Compound & Symmetry & Method & Remark & Enthalpy of mixing ΔH$_{mix}$ from the I4/m end members Sc$_{5}$SiSe$_{4}$ and Sc$_{5}$SiS$_{4}$ [meV per atom] \\
\hline
Sc5SiSe2S2 & C2/m & AM05 & doubtful: it includes the strain energy of another functional's geometry & 9.229 \\